DFT results

ordered Mo$_{0.25}$W$_{0.75}$Se$_{2}$, free-standing 2D crystal, both in-plane lattice constants changed by +2%; r²SCAN; electron affinity 4.1 eV
molybdenum trisulphide (MoS$_{3}$), free-standing 2D crystal, uniaxial strain of +0.75% parallel to the shortest primitive vector; HSE06 (remark: doubtful: the cells may differ in a second way, such as a distortion that only some of them made, so their differences needn't come from the stated change); electron affinity 5.1 eV
ordered SnS$_{0.5}$Se$_{1.5}$, free-standing 2D crystal; PBEsol (remark: doubtful); electron affinity 5.3 eV
MnPO$_{3}$, free-standing 2D crystal; PBE (remark: not the ground state); electron affinity 5.3 eV